Computed values

The band of the skeletal bend at CH bonded to two C and Ir (mixed with the skeletal bend at Ir bonded to four C and two O; the higher in wavenumber of 2 such; one mode per cell) at the reacting site after the step O-H* + Ir(EtCp)(cod) → O-Ir(cod)* + EtCpH (cod = 1,5-cyclooctadiene) on α-cristobalite SiO2(101) with 4.9 single silanols per nm² (1.6 nm² cell) was studied in rev-vdW-DF2 (remark: not checked against measurements; the product may have lower forms), where its infrared intensity (per cell, field normal to the surface) equals 0.3 km/mol.